First-principles data

Ga$_4$Ni$_3$Y$_2$Zn [No. 115], neutral vacant Ni site (VNi) (5-fold site), 30-atom cell / HSE / density of states within about 0.4 eV of the Fermi level: 0.466 states/eV per atom
ordered BaMg$_{0.5}$Zn$_{1.5}$Al$_2$ [No. 115], neutral native Al interstitial (Al$_\text{i}$), 30-atom cell / BEEF-vdW / density of states within about 0.4 eV of the Fermi level: 0.416 states/eV per atom
Al$_4$InSr$_2$Zn$_3$ [No. 115], neutral vacant Al site (VAl) (site 1 of 3), 30-atom cell / r²SCAN / density of states within about 0.4 eV of the Fermi level: 0.356 states/eV per atom
NbRu2Cu [P4/mmm], neutral Cu-on-Nb antisite, 32-atom cell / r2SCAN+SOC / density of states within about 0.4 eV of the Fermi level: 0.954 states/eV per atom
CuGaN$_2$Ti$_4$ [No. 187] / WC / density of states within about 0.4 eV of the Fermi level: 0.574 states/eV per atom
C$_5$SiTa$_5$Ti [No. 8] / r²SCAN / density of states within about 0.4 eV of the Fermi level: 0.316 states/eV per atom
As$_2$Zr$_3$ [No. 62] / WC / density of states within about 0.4 eV of the Fermi level: 0.554 states/eV per atom
AlLuSi [No. 63], neutral vacant Al site (VAl), 36-atom cell / GGA-PBEsol / density of states within about 0.4 eV of the Fermi level: 0.339 states/eV per atom
SrMnNiGe2 [I-4m2], neutral Sr interstitial, 25-atom cell / optPBE-vdW / density of states within about 0.4 eV of the Fermi level: 0.602 states/eV per atom / spin polarisation near the Fermi level: -15.83 % / net spin moment of the cell: 13.79 μB / largest spin moment on one atom: 2.904 μB
C$_3$Cu$_2$S$_3$ [No. 2], Bi on the Cu site (BiCu) (site 1 of 3), 25% Bi / r²SCAN / density of states within about 0.4 eV of the Fermi level: 0.239 states/eV per atom
ordered Sn$_{0.125}$Ge$_{0.25}$Si$_{0.625}$ [No. 156], neutral vacant Sn site (VSn) (next to 3 Ge and 1 Si), 48-atom cell / GFN1-xTB (tight binding) / density of states within about 0.4 eV of the Fermi level: 0.209 states/eV per atom
MnAl2 [Fddd] / GGA-PBEsol / density of states within about 0.4 eV of the Fermi level: 0.595 states/eV per atom / spin polarisation near the Fermi level: -58.35 % / largest spin moment on one atom: 1.161 μB
Co$_2$Hf [No. 227] / SCAN / density of states within about 0.4 eV of the Fermi level: 1.263 states/eV per atom
RhRuSnZn [No. 216], Ag on the Zn site (AgZn), 1 in 8 / r2SCAN+D3(BJ) / density of states within about 0.4 eV of the Fermi level: 0.380 states/eV per atom
B$_6$FeNi$_5$ [No. 38], neutral antisite Fe on the Ni sublattice (FeNi) (site 2 of 3), 36-atom cell / HSE / density of states within about 0.4 eV of the Fermi level: 0.185 states/eV per atom / spin polarisation near the Fermi level: 7.41 % / net spin moment of the cell: 8.445 μB / largest spin moment on one atom: 2.337 μB
Ta4Ir4Al7Pb [C2/m], far pair / r²SCAN / density of states within about 0.4 eV of the Fermi level: 0.323 states/eV per atom
TiIrRh2 [P4/mmm] / GGA-PBEsol / density of states within about 0.4 eV of the Fermi level: 0.832 states/eV per atom / energy of mixing from TiIr3 and TiRh3 in the Pm-3m structure: -2.120 meV/atom
Ti2WMoSe8 [Imm2] / rev-vdW-DF2 / density of states within about 0.4 eV of the Fermi level: 0.316 states/eV per atom
La6NiSn2 [P31m] / r²SCAN (remark: doubtful: the cell's symmetry or starting geometry may have kept it from a lower structure) / density of states within about 0.4 eV of the Fermi level: 1.085 states/eV per atom
Ag$_3$S$_3$Te [No. 11], P on the S site (PS) (site 3 of 3), 1 in 12 / HSE / density of states within about 0.4 eV of the Fermi level: 0.128 states/eV per atom
Al$_3$Ir$_2$NiTi$_3$ [No. 189] / r2SCAN+SOC / density of states within about 0.4 eV of the Fermi level: 0.378 states/eV per atom
C$_2$Hf$_2$Zr [No. 166] / OFR2 / density of states within about 0.4 eV of the Fermi level: 0.487 states/eV per atom
Ag$_3$Pt [No. 187], Mg on the Ag site (MgAg) (next to 12 Ag), 16.7% Mg / LDA / density of states within about 0.4 eV of the Fermi level: 0.374 states/eV per atom
Cu$_5$Rh$_2$ [No. 2], neutral vacant Cu site (VCu) (next to 9 Cu and 3 Rh), 28-atom cell / optPBE-vdW / density of states within about 0.4 eV of the Fermi level: 1.012 states/eV per atom
paramelaconite (Cu$_4$O$_3$), Be on the Cu site (BeCu) (4-fold site), 6.25% Be / LDA+U / density of states within about 0.4 eV of the Fermi level: 0.043 states/eV per atom / spin polarisation near the Fermi level: -40.60 % / net spin moment of the cell: 6.988 μB / largest spin moment on one atom: 0.632 μB
Sr2Pd4ZnSi3 [P-4m2] / GGA-PBEsol / density of states within about 0.4 eV of the Fermi level: 0.516 states/eV per atom
δ-Al$_3$Ni$_2$ [No. 164], Cr on the Ni site (CrNi), 1 in 12 / HSE / density of states within about 0.4 eV of the Fermi level: 0.222 states/eV per atom / spin polarisation near the Fermi level: -0.62 % / net spin moment of the cell: 3.884 μB / largest spin moment on one atom: 3.440 μB
HfTi3C2N2 [P4mm] / rev-vdW-DF2 / density of states within about 0.4 eV of the Fermi level: 0.292 states/eV per atom
AsSc [No. 194] / r²SCAN / density of states within about 0.4 eV of the Fermi level: 0.125 states/eV per atom
AlFe [No. 74], neutral vacant Al site (VAl), 36-atom cell / SOGGA11 / density of states within about 0.4 eV of the Fermi level: 0.952 states/eV per atom / spin polarisation near the Fermi level: -19.56 % / net spin moment of the cell: 28.77 μB / largest spin moment on one atom: 1.970 μB
Ni$_3$Sn [No. 194], Zn on the Sn site (ZnSn), 1 in 6 / optB88-vdW (remark: doubtful: the average over energy may be far from the value at the Fermi level itself, and can even change the other way) / density of states within about 0.4 eV of the Fermi level: 0.969 states/eV per atom
PtSTe [P21/m], neutral Pt vacancy, 24-atom cell / sX-LDA / density of states within about 0.4 eV of the Fermi level: 0.283 states/eV per atom